Calculated properties

Formula  Functional  Charge on the silicon centre in the product by Hirshfeld partitioning [e]  Charge on the germanium centre in the product by Hirshfeld partitioning [e]
SiCl(CH₃)₃ + GeH₂ → CH₃Si(CH₃)₂GeH₂Cl (insertion, gas phase)  ωB97X-D3(BJ)  0.31  0.23